DFT-r2SCAN gives an O atom (bonded to 2 In and 1 Ga; 3.19 Å from the defect) at interstitial H (charge -1; as H on metal; nearest metals Ga at 1.6 Å, Ga at 2.1 Å, In at 2.9 Å, Ga at 3.0 Å and Ga at 3.0 Å) in amorphous oxide of In and Ga in the atomic ratio 1:5 (remark: such values missed their lab check; a learned potential made the glass; usually not the lowest form at this charge) a ¹⁷O NMR quadrupolar coupling parameter C_Q of 4.73 MHz and an EFG tensor asymmetry of 0.40.